Calculated properties

According to SevenNet-l3i5 (machine-learned potential), intermetallic NiMo5 (Cmmm) (remark: without LO-TO splitting) has a maximum zone-center phonon frequency (no LO-TO splitting) of 210 1/cm. At the GGA-PBEsol level, intermetallic PtPdLiGa (P4mm) (remark: without LO-TO splitting) shows a maximum zone-center phonon frequency (no LO-TO splitting) of 442 1/cm.